DFT results

Calculations on the etch step *NbO + *F → NbOF(g) (the Nb is an adatom, and takes F from the terrace) on Nb(110) with 7.3 F per nm² on its terrace (1.23 nm² cell) with rev-vdW-DF2//r2SCAN+rVV10 (remark: not checked against measurements; its electronic state is in doubt; the open-shell product is less sure) yield a reaction energy (to the separated products) of 4.61 eV. Calculations on the TiSi2(131) surface step HN(CH3)2(ad) → N(CH3)2(ad) + H(ad) (Strukturbericht C54, Si/Ti-terminated, cell edges a < b < c) with rev-vdW-DF2 (remark: not checked against measurements) yield a reaction energy (each species adsorbed separately) of 0.23 eV. With optB88-vdW//r2SCAN+rVV10, we obtain for the reaction RuO4 → RuO3* + O* at a full inhibitor layer of hexanethiol (bound by HexSH → C6H13S* + ½ H2; 5.7 per nm²), less one molecule per cell, on clean Ru(0001) (1.57 nm² supercell) (remark: not checked against measurements) a reaction energy (from the separated reactants to the adsorbed products) of -3.96 eV. Calculations on the reaction [C4H11N]* + HfCl4 → [C4H11N]·HfCl4* at a full inhibitor layer of butylamine (bound by BuNH2 → C4H11N*; 1.7 per nm²) on a-Si3N4 with 4.3 NH2/nm² and 4.3 NH/nm² (1.16 nm² supercell) with ωB97M-V//r2SCAN+rVV10 (remark: not checked against measurements; its edge-sharing tetrahedra may be unusually reactive; one patch of a glass that a learned potential made; the reference layer relaxed to a lower form; the separated products may be too high; the slab has a lower form) yield a reaction energy (from the separated reactants to the separated products) of 0.72 eV.